| compound | theory | remark | distance to the nearest H atom (at the easiest hop's saddle) [Å] | height above the clean surface's outermost atom (at the easiest hop's saddle) [Å] | Bader charge (at the easiest hop's saddle) [e] | magnitude of its Hirshfeld spin moment (at the easiest hop's saddle) [μB] |
|---|---|---|---|---|---|---|
| a single Na adatom on 4H-SiC(0001), with one H on each top Si atom | r²SCAN+rVV10 | may depend on the cell and k-mesh | 2.31 | 1.70 | 0.51 | 0.43 |